Mo (Im-3m), in tension along [221], other stresses relaxed by r2SCAN (remark: past the first instability in r2SCAN) -> stiffness of the softest long-wavelength acoustic wave (at 22.5% tensile strain) 25.4 GPa